ωB97M-V/SMD//B3LYP-D4 run on third saddle point along the reaction path for Si–O bond rupture by H₃PO₄ in water-solvated Si(OSiH₃)(OH)₂-OSiH₃ (cluster model for SiO₂), 6 further explicit waters, etchant at 1 mol/L, associative path; at this point: Si-O breaks finished: Si-O Wiberg bond order (bond to the leaving group) = 0.18, intrinsic atomic orbital charge on the central Si = 1.90 e, intrinsic atomic orbital charge on the leaving O = -0.87 e
LAK on r2SCAN geometries run on amorphous ternary oxide containing gallium and zinc in a mole ratio of 2 to 1, O atom (bonded to 3 Ga at 1.82 to 1.97 Å), defect-free, quenched sample 8 (remark: such values missed their lab check; a learned potential made the glass) finished: quadrupole coupling C_Q of ¹⁷O = 5.66 MHz